Simulation summary

r2SCAN+rVV10 predicts that a threefold-coordinated Si with two C and one O neighbours near the SiO$_{2}$/3C-SiC(001) interface (0.7 Å into the 3C-SiC from interface 1, total charge 0, reaction: Si• + H2 → Si-H + H) (remark: one path at one site in one model; the same calculation in HSE06 missed its lab check) has a ΔE‡ (forward) of 0.69 eV.